First-principles data

Crystal & Symmetry & System & Functional & Remark & Result \\
\hline
Sr$_{2}$ZnPAs & P2$_{1}$/m & - & HSE06 & - & volume 28 Å³/atom \\
Y$_{2}$Cu$_{2}$Te & P-6m2 & - & HSE06 & without LO-TO splitting & highest zone-center phonon frequency 225 cm-1 \\
MgNbPd$_{6}$ & P4/mmm & - & HSE06 & - & volume 15 Å³/atom \\
Ta2GeB & P63/mmc & - & PET-OMat-S (machine-learned potential) & - & bulk modulus 186 GPa \\
CsRb$_{2}$TlCl$_{4}$ & P2/m & - & PBEsol & - & bulk modulus 17 GPa \\
In$_{2}$Ga$_{4}$As$_{3}$Sb$_{3}$ & P3m1 & - & r²SCAN & - & volume 28 Å³/atom \\
B$_{2}$NAs & R3m & at the lattice parameters of B$_{2}$NP & HSE06 & - & density of states within about 0.2 eV of the Fermi level 0.036 states/eV per atom \\
CsRbCl$_{2}$ & P4/mmm & - & PBEsol & - & static dielectric constant 8 \\